Simulation summary

cubic AgK₂SbBr₆ (Fm3̄m, no. 225), pressure: 1 GPa
functional: PBEsol
computed E_gap: 0.5 eV

trigonal MoNbN₂ (P3̄m1, no. 164), +2% biaxial strain in (0001), no Poisson relaxation
functional: PBE
computed E_gap: 0.0 eV